Ti-Cu-Al compound Ti₂Cu₃Al (space group Cmmm) by PET-OMat-S (machine-learned potential) (remark: without LO-TO splitting) -> ω_max(Γ) 311 cm⁻¹
NiV₂S₄ (nickel vanadium sulfide) (space group C2/m), (010) slab, 7.9 Å thick layer by DFT (PBEsol) -> density of states within about 0.2 eV of the Fermi energy 0.681 states/eV per atom
TiTaNbCo9 (space group P4mm), neutral Ta vacancy, 48-atom cell, from the pure elements by DFT (PBEsol) -> defect formation enthalpy ΔH_f 4.64 eV
Nb-Sn compound Nb₄Sn₃ (space group I4/mmm), (101) slab, 10.6 Å thick layer by HISS -> density of states within about 0.2 eV of the Fermi energy 0.491 states/eV per atom